Calculations on the reaction HCl(g) → HCl(surface, split or whole) on initially bare amorphous InGaZnO4, after adsorbing 6.0 HCl per nm² (1.16 nm² cell) with rev-vdW-DF2//r2SCAN+rVV10 (remark: not checked against measurements; a rebuilt layer, which a real surface needn't reach; one patch of a glass that a learned potential made) yield a coverage-averaged reaction energy, 0 → this coverage of -1.72 eV and a mean energy change of the reaction on going from 3.4 nm⁻² to this coverage of -1.30 eV.
With HSE06//r2SCAN+rVV10, we obtain for the reaction HBr(g) → HBr(surface, split or whole) on amorphous HfO2 with 7.5 HBr nm⁻² adsorbed on the clean surface (1.20 nm² supercell) (remark: not checked against measurements; a rebuilt layer, which a real surface needn't reach; one patch of a glass that a learned potential made) a coverage-averaged reaction energy, 0 → this coverage of -1.08 eV and a mean energy change of the reaction on going from 5.0 nm⁻² to this coverage of -0.58 eV.